Calculations on ordered Mg0.5Hg0.5Te (Pmn21) with DFT (LDA) yield a bulk modulus B_0 of 44 GPa.

With DFT-PBEsol, we obtain for chalcopyrite CuInSe2 (I-42d) a bulk modulus B_0 of 63 GPa. Experiment gives it a bulk modulus of 62 GPa (chalcopyrite).

With DFT-PBEsol, we obtain for Ca2LaTaO6 (R-3) a bulk modulus B_0 of 133 GPa.

Calculations on ordered GaP0.25As0.5Sb0.25 (P-4m2) with PET-OMAD-S (machine-learned potential) yield a bulk modulus B_0 of 62 GPa.

With MACE-MPA-0 (machine-learned potential), we obtain for LuScTi4Co6 (I4/mmm) a bulk modulus B_0 of 136 GPa.

Calculations on KPdO6Br (P312) with DFT (LDA) yield a bulk modulus B_0 of 69 GPa.

Calculations on YSc2GaN4 (Pmm2) with DFT-PBEsol yield a bulk modulus B_0 of 139 GPa.

With vdW-DF3-opt2, we obtain for BaCu2Si2N (I4/mmm) a bulk modulus B_0 of 101 GPa.

With SevenNet-0+D3(BJ) (machine-learned potential), we obtain for ordered Sr0.5Ca0.5AlSiO4F (C2) a bulk modulus B_0 of 122 GPa.

With PET-OMat-S (machine-learned potential), we obtain for SrLaPt2Zn2 (P-3m1) a bulk modulus B_0 of 59 GPa.

Calculations on NiCu7 (Fm-3m) with PET-OMat-S (machine-learned potential) yield a bulk modulus B_0 of 152 GPa.

With DFT-PBEsol, we obtain for TaZr2MoP4 (Pmm2) a bulk modulus B_0 of 175 GPa.

Calculations on ordered Mg0.75Hg0.25S (P-43m) with vdW-DF-cx yield a bulk modulus B_0 of 55 GPa.

Calculations on Cu4ZnGe2 (P4/mmm) with PET-OMat-S (machine-learned potential) yield a bulk modulus B_0 of 99 GPa.

Calculations on Li2YScSe3S (Pm) with DFT-PBEsol yield a bulk modulus B_0 of 49 GPa.

Calculations on ordered In0.4Ga0.2Al0.4As (I-4m2) with DFT-r2SCAN yield a bulk modulus B_0 of 68 GPa.

Calculations on YTeF (Cmcm) with DFT-r2SCAN yield a bulk modulus B_0 of 50 GPa.

With PET-OMAD-S+D3(BJ) (machine-learned potential), we obtain for In7P2As3Sb2 (R3m) a bulk modulus B_0 of 56 GPa.

Calculations on ordered K1.5Na0.5Te (P-4m2) with DFT-PBEsol yield a bulk modulus B_0 of 15 GPa.

With EAM (force field), we obtain for Co2PtNi (I4/mmm) a bulk modulus B_0 of 196 GPa.

With DFT-PBEsol, we obtain for MgGa2SeSTe2 (P1) a bulk modulus B_0 of 34 GPa.

Calculations on YAg2Ga2 (I4/mmm) with DFT-HSE06 yield a bulk modulus B_0 of 85 GPa.

Calculations on Ag2Au3Sn (P1) with MACE-MPA-0 (machine-learned potential) yield a bulk modulus B_0 of 88 GPa.

With DFT-PBEsol, we obtain for Ti4GaGe (P-6m2) a bulk modulus B_0 of 138 GPa.